Calculated properties

r²SCAN+rVV10 predicts that a (010)-oriented monoclinic CuMgInTe3 surface (Cm) (CuMgInTe3-terminated, with CuMgInTe3 beneath) has an average surface stress (fxx + fyy)/2 (positive in tension) of 0.4 N/m.

PBE0 gives a Ga vacancy paired with substitutional Hf on the In site in monoclinic InGaZnO4 (P2/m) (compositionally ordered alloy) (remark: Hf_In–v_Ga(+2) can rearrange into a lower defect; the host may rearrange around Hf_In–v_Ga(+2); the host may rearrange around Hf_In–v_Ga(+1); Hf_In–v_Ga can rearrange into a lower defect) a (2+/+) thermodynamic transition level above the valence band edge of 1.00 eV.

r2SCAN predicts that the (111) surface of Hf3ZrGa2 (Fmm2) (ending in Zr over Ga) has a vacuum work function of 3.58 eV.

r²SCAN+rVV10 with HSE06 band edges gives substitutional Se on the Br site in tetragonal WOBr4 (I4) (remark: further charges may be stable) a ZPL (h⁺ capture at q = -1) of 1.19 eV, a Franck-Condon shift dFC for capture of a hole by a center of charge -1 of 0.36 eV, a ⟨ħω⟩ (h⁺ capture, initial q = -1) of 23 meV, a lower-bound estimate of the Huang–Rhys parameter S for hole trapping in charge state -1 of 15.8, a classical barrier height Eb for nonradiative h⁺ capture at q = -1 of 0.47 eV and a peak emission energy Eem for hole capture at charge -1 (if radiative) of 0.82 eV.

r2SCAN predicts that a single bismuth impurity atom in tetragonal Ru4Al3B2 (P4/mmm) (remark: it replaces Al) has an enthalpy of solution at saturation of 2.51 eV and a relaxation volume ΔV_rel of 9.9 Å³ per solute atom.

r²SCAN with HSE06 band edges gives S on the Zn site in cubic Zn8Se7S (F-43m) (Wyck. 16e, frac. coords [0.62, 0.62, 0.62]) (remark: further charges may be stable) a ZPL (h⁺ capture at q = -1) of 1.58 eV and a Franck-Condon shift dFC for capture of a hole by a center of charge -1 of 1.05 eV.

HSE06 gives substitutional As on the Si site in monoclinic CuSi2P3 (Cc) (at (0.48, 0.08, 0.5), Wyckoff 4a) a (+/0) thermodynamic transition level above the valence band edge of 0.84 eV and a (+/0) thermodynamic transition level below the conduction band edge of 0.14 eV.

r²SCAN with HSE06 band edges gives substitutional P on the S site in tetragonal PdS (at the defect's most favorable μ limit) a formation energy (charge +1, Fermi level at VBM) of 0.42 eV, a formation energy (charge 0, Fermi level at VBM) of 1.09 eV and a formation energy (charge -1, Fermi level at VBM) of 1.87 eV.

r²SCAN with HSE06 band edges gives a K vacancy in cubic K2AgSb3O9 (Pn-3) (remark: further charges may be stable) a ZPL of the conduction-band-to-defect transition (initial charge state 0) of 1.66 eV, a dFC (electron capture, initial charge state 0) of 0.95 eV, an avg. phonon energy (e⁻ capture at q = 0) of 53 meV, a lower limit of the Huang-Rhys parameter for electron capture at q = 0 of 17.9, a classical barrier height Eb for radiationless electron capture at defect charge 0 of 0.13 eV and a PL peak position for radiative electron capture by the 0 charge state of 0.71 eV.

r2SCAN gives a (100)-oriented monoclinic Rb2Gd4Cu4S9 surface (C2/m) (terminated by a half layer of S, with Rb beneath) a surface relaxation Δz of the outer S atoms (relative to the slab center, outward positive) of -0.30 Å.

r²SCAN+rVV10 predicts that rhombohedral Zr5P2S4 (R-3m) has a volume per atom of 19.3 Å³/atom.

r²SCAN with HSE06 band edges predicts that the B self-interstitial in monoclinic Li3BN2 (remark: further charges may be stable) has a no. of unpaired electrons for defect charge +3 of 0.00, a no. of unpaired electrons for defect charge +1 of 0.00, a no. of unpaired electrons for defect charge 0 of 1, a no. of unpaired electrons for defect charge -1 of 0.00, a no. of unpaired electrons for defect charge -2 of 1 and a no. of unpaired electrons for defect charge -3 of 0.00.

r²SCAN with HSE06 band edges gives substitutional N on the O site in tetragonal rutile SnO2 (remark: further charges may be stable) a no. of unpaired electrons for defect charge 0 of 1 and a no. of unpaired electrons for defect charge -1 of 0.00.

r2SCAN gives Ge on Al's site next to Hf on Al's site in wurtzite AlN (P63mc) a lowest obtained energy ΔE_min at 4.37 Å defect spacing and charge +2, measured from the closest-pair configuration of -0.21 eV.

r²SCAN with HSE06 band edges predicts that substitutional Co on the Mg site in tetragonal CuMg2GaS4 (I-42m) (at the defect's most favorable μ limit) (remark: further charges may be stable) has a formation energy (charge +3, Fermi level at VBM) of 0.62 eV, a formation energy (charge 0, Fermi level at VBM) of -0.08 eV and a formation energy (charge -1, Fermi level at VBM) of 2.41 eV.

r²SCAN with HSE06 band edges gives Ta on the Sc site in cubic double perovskite Ba2ScTaO6 (at the defect's most favorable μ limit) a formation energy (charge +2, Fermi level at VBM) of -8.11 eV and a formation energy (charge +1, Fermi level at VBM) of -3.67 eV.